crystal; symmetry; system; method; remark; result; observed
ferroelectric lithium metaniobate; -; Zn_Li, 1/8 substitution; HSE06; -; "theoretical largest gap near E_F 4.296 eV; theoretical occupied-unoccupied gap 0.000 eV"; undoped LiNbO3 (R3c): optical gap = 3.7 eV (298 K)
Ti2WSi2; -; thin film exposing the (101) face, ≈11-Å-thick layer with the outermost Ti substituted by Zr, indices in the ordered crystal's lattice basis; HSE06; -; theoretical energy gap 0.00 eV; -
CaPd2GaGe; P4/nmm; -; GGA-PBEsol; -; density of states within about 0.4 eV of the Fermi energy 0.524 states/eV per atom; -
LiGe2As3; Imm2; -; r²SCAN; -; θ_D^el 281.5 K; -
ScRhCuSi2; I-4m2; neutral Cu_Rh, simulation box of 25 atoms; HSE03; -; density of states within about 0.4 eV of the Fermi energy 0.417 states/eV per atom; -
NiNb2S6; C2/m; -; rVV10; -; lowest zone-center optical phonon frequency (negative if imaginary) 77.63 1/cm; -
Al5As2Sb3; R3m; neutral As-on-Sb antisite (site 2 of 3), 40-atom cell, from the pure elements; LDA; doubtful: it includes the strain energy of another functional's geometry; defect formation energy -0.43 eV; -
VSe5; Cmcm; -; LDA; doubtful: the k-mesh, or the interpolation on it, may be too coarse; density of states within about 0.4 eV of the Fermi energy 0.360 states/eV per atom; -
ordered W0.1Mo0.9; P4/mmm; Ta_W, 1/4 substitution; r²SCAN; -; substitution energy -0.60 eV; -
KScRu2O6(100) slab; Imm2; 8.4 Å thick layer; r²SCAN; -; theoretical energy gap 0.00 eV; -
Ta8Nb5(100) slab; P-1; 10.5 Å thick layer; r²SCAN; -; surface energy σ 2.60 J/m²; -
W4Ni9(10-11) slab; R-3m; 3.9 Å thick layer; r²SCAN; -; "mean nearest-neighbour distance 2.388 Å; height difference between the highest and lowest nuclei in the film 3.174 Å; min. internuclear distance 2.310 Å"; -
La3Ir7Rh2; C2/m; Pd_Rh, 1/6 substitution; HSE06; -; density of states within about 0.4 eV of the Fermi energy 0.596 states/eV per atom; -
Mn6Fe4CoGe; Amm2; -; r²SCAN; -; net magnetization 1.76 μB/atom; -
TiCo4Cu; F-43m; neutral Co_Ti, 24-atom simulation cell, with respect to the elemental phases; r²SCAN; doubtful; defect formation energy 1.85 eV; -
Pt4PdCu4; I4/mmm; (110) surface, 11.3 Å film; GGA-PBEsol; -; theoretical energy gap 0.00 eV; -
Zr3Ti2TaN6(010) slab; C2/m; 14.0 Å thick layer; GGA-PBEsol; -; E_vac − E_F 3.01 eV; -
TiGeO4; Pmc21; Se_O (next to 2 Ge and 1 Ti), 1/16 substitution; r²SCAN; -; substitution energy 3.03 eV; -
MgPb2I6; C2/m; -; HSE06+D3; -; theoretical min. direct gap 3.470 eV; -
Zn3Ga3Al; R-3; neutral Zn-on-Ga antisite, 28-atom cell; r2SCAN+SOC; -; density of states within about 0.4 eV of the Fermi energy 0.271 states/eV per atom; -
Mg2Zn3SSe4(11-20) slab; R3m; 6.0 Å thick layer; HSE06; -; EA 3.19 eV; -
BiSO; I4/mmm; neutral V_S, 30-atom simulation cell, with respect to the elemental phases; HSE06; doubtful: it includes the strain energy of another functional's geometry; defect formation energy 0.45 eV; -
IrIn3; Cmcm; neutral In vacancy (12-fold site), 24-atom cell; HSE06; -; density of states within about 0.4 eV of the Fermi energy 0.341 states/eV per atom; -
D03 Fe3Ge; -; Cd_Fe (next to 8 Fe), 1/24 substitution; N12; doubtful: it includes the strain energy of another functional's geometry; substitution energy 2.37 eV; -